{"formula": "zirconium molybdenum germanide (Zr2MoGe6)", "sg": "C222, orthorhombic", "xc": "r2SCAN meta-GGA", "volume per atom [Å³/atom]": 17.0}
{"formula": "Ba2Au2Zn", "sg": "C2/m", "case": "+1.6% biaxial strain in the (001) plane", "xc": "HSE06 hybrid DFT", "volume per atom [Å³/atom]": 31.7}
{"formula": "platinum indium silicide (PtInSi)", "sg": "P4/nmm, tetragonal", "case": "+0.75% uniaxial deformation along [110]", "xc": "TM", "electronic density of states near the Fermi level (within about 0.2 eV) [states/eV per atom]": 0.318}
{"formula": "Ta-Cr-Au compound Ta7CrAu4", "sg": "I4mm, tetragonal", "xc": "HISS", "computed band gap [eV]": 0.00}
{"formula": "HfTiNi2Cu2In2", "sg": "I-4, tetragonal", "xc": "r2SCAN meta-GGA", "volume per atom [Å³/atom]": 15.6}
{"formula": "C6H2F4", "sg": "P2_1/c, monoclinic", "xc": "r2SCAN+rVV10", "computed band gap [eV]": 4.01}
{"formula": "potassium molybdenum sulfide (K3MoS4)", "sg": "I-43m, cubic", "xc": "LAK", "net magnetic moment μ [Bohr magnetons per atom]": 0.12}
{"formula": "cubic WSnO4", "xc": "r2SCAN meta-GGA", "directionally averaged hole effective mass (harmonic mean) [m_0]": 4.669}